Calculated properties

r2SCAN gives CsRb2PdF5 in P4/mbm a rms displacement along one axis at 298 K (Cs) of 0.161 Å, a rms displacement along one axis at 298 K (Rb) of 0.130 Å, a rms displacement along one axis at 298 K (Pd) of 0.112 Å and a rms displacement along one axis at 298 K (F) of 0.167 Å. r2SCAN predicts that Li(O2)4 in R-3m has a rms displacement along one axis at 298 K (Li) of 0.171 Å and a rms displacement along one axis at 298 K (O) of 0.180 Å. r2SCAN gives Li4TiO4 in Cmcm a rms displacement along one axis at 298 K (Li) of 0.104 Å, a rms displacement along one axis at 298 K (Ti) of 0.068 Å and a rms displacement along one axis at 298 K (O) of 0.086 Å. r2SCAN gives Hf2TlC in P63/mmc a rms displacement along one axis at 298 K (Hf) of 0.055 Å, a rms displacement along one axis at 298 K (Tl) of 0.082 Å and a rms displacement along one axis at 298 K (C) of 0.065 Å. r2SCAN predicts that LaS2 in Pnma has a rms displacement along one axis at 298 K (La) of 0.083 Å and a rms displacement along one axis at 298 K (S) of 0.091 Å. r2SCAN+rVV10 predicts that ErKS2 in R-3m has a rms displacement along one axis at 298 K (K) of 0.116 Å, a rms displacement along one axis at 298 K (Er) of 0.083 Å and a rms displacement along one axis at 298 K (S) of 0.088 Å. r2SCAN predicts that verneite (Al2Ca3F14Na2) has a rms displacement along one axis at 298 K (Na) of 0.157 Å, a rms displacement along one axis at 298 K (Ca) of 0.086 Å, a rms displacement along one axis at 298 K (Al) of 0.082 Å and a rms displacement along one axis at 298 K (F) of 0.109 Å. r2SCAN+U gives ZrTiMoO6 in Pc a rms displacement along one axis at 298 K (Zr) of 0.069 Å, a rms displacement along one axis at 298 K (Ti) of 0.068 Å, a rms displacement along one axis at 298 K (Mo) of 0.057 Å and a rms displacement along one axis at 298 K (O) of 0.075 Å. r2SCAN gives CaCu(SeO3)2 in C2/c a rms displacement along one axis at 298 K (Ca) of 0.104 Å, a rms displacement along one axis at 298 K (Cu) of 0.100 Å, a rms displacement along one axis at 298 K (Se) of 0.096 Å and a rms displacement along one axis at 298 K (O) of 0.116 Å. r2SCAN+rVV10 predicts that BaZnS2 in Pnma has a rms displacement along one axis at 298 K (Ba) of 0.111 Å, a rms displacement along one axis at 298 K (Zn) of 0.103 Å and a rms displacement along one axis at 298 K (S) of 0.114 Å. r2SCAN predicts that gadolinium indate in P63cm has a rms displacement along one axis at 298 K (Gd) of 0.066 Å, a rms displacement along one axis at 298 K (In) of 0.066 Å and a rms displacement along one axis at 298 K (O) of 0.078 Å. r2SCAN predicts that FeGe3La in I4mm has a rms displacement along one axis at 298 K (La) of 0.082 Å, a rms displacement along one axis at 298 K (Fe) of 0.072 Å and a rms displacement along one axis at 298 K (Ge) of 0.088 Å.